Computed values

Ni4Sb3Se5 [#146] by DFT (r2SCAN) => elastic stiffness C15 -1.5 GPa
La3Co2Zn3 [Cmcm] by DFT (r2SCAN) => mean atomic volume 22.0 Å^3/atom
BaRh(BO3)2 [#148] by DFT (r2SCAN) => energy separation to the next valence band of the same spin 0.01 eV
Pd8Sn2B [#71] by DFT (r2SCAN) => ΔEf -0.36 eV atom⁻¹
Ca2Au3Zn4Ge [P-4m2] by DFT (r2SCAN) => optical dielectric constant (real part, 633 nm) -16, ε2 at 633 nm 20
NiRh2S4 [Fd-3m] by hybrid DFT (HSE06) => highest Ni on-site moment magnitude within atom-centered spheres 1.37 μ_B
Er2O2(CN2) [#164] by DFT (r2SCAN) => per-atom electron population of the occupied N(2p) states 3.9, mean energy of the filled nitrogen 2p states measured from the valence band edge -2.98 eV
Ca2Cu4Ga3Sn [#115] by DFT (r2SCAN) => optical dielectric constant (real part, 633 nm) -16, ε2 at 633 nm 16
UIrS4 [#10] by hybrid DFT (HSE06) => calculated bandgap 1.90 eV
Pt3GaSi2 [#11] by DFT (r2SCAN) => ⟨ε2^inter⟩ (800–2500 nm) 37
La2YInN [P4/mmm] by r2SCAN+rVV10 => ΔEf -1.08 eV atom⁻¹
TlHg2TcF6 [#11] by r2SCAN+rVV10 => per-atom electron population of the occupied Tc(4d) states 4.5, mean energy of the filled technetium 4d states measured from the valence band edge -3.62 eV, per-atom electron population of the occupied F(2p) states 5.6, mean energy of the filled fluorine 2p states measured from the valence band edge -4.53 eV
Sb3AsSe6 [#11] by r2SCAN+rVV10 => CBM effective mass 0.29 m0
Fr2TlGaF6 [Fm-3m] by r2SCAN + spin-orbit coupling => band gap Eg including spin-orbit coupling (r2SCAN) 5.02 eV
Ca2Pt4Zn3In [#115] by DFT (r2SCAN) => per-atom electron population of the occupied In(5p) states 2.5, occupied In 5p band center relative to the Fermi level -3.62 eV
Ni3RuGa4 [#123] by DFT (r2SCAN) => optical dielectric constant (real part, 633 nm) -2.2, ε2 at 633 nm 16
Ag4ZnAl3 [I4/mmm] by DFT (r2SCAN) (remark: metallic, and in good metals electrons carry most of the heat) => K/G 3.93, longitudinal sound velocity vL 4.27 km s⁻¹, speed of sound (transverse waves) 1.86 km s⁻¹, Debye velocity 2.10 km s⁻¹, Debye temperature 247 K, minimum lattice thermal conductivity 0.70 W/(m·K)
VRh6Sn [#123] by DFT (r2SCAN) => mean atomic volume 14.3 Å^3/atom
FeMoF5 [#15] by r2SCAN+U => CBM effective mass 1.00 m0
LaP5 [#11] by DFT (r2SCAN) => bulk modulus 40 GPa
CaLa2Pt [#160] by DFT (r2SCAN) => L* 79, colour parameter a* -1, b* 7, C* value in CIELAB color space 7
Y2InSi2 [#55] by DFT (r2SCAN) => ε″ (interband, 3 eV) 17, ε″ (interband, 5 eV) 7.9
FrY(CO3)2 [C2/c] by DFT (r2SCAN) => Fr-site Vzz -10.9 ×10²¹ V/m², asymmetry parameter η of the Fr EFG tensor 0.11, Y-site Vzz -7.97 ×10²¹ V/m², asymmetry parameter η of the Y EFG tensor 0.39, C-site Vzz 2.80 ×10²¹ V/m², asymmetry parameter η of the C EFG tensor 0.19
Mg3Pd2Pt2 [#12] by DFT (r2SCAN) => Bader partial charge averaged over Mg sites 1.60 e, Bader partial charge averaged over Pd sites -1.10 e, Bader partial charge averaged over Pt sites -1.30 e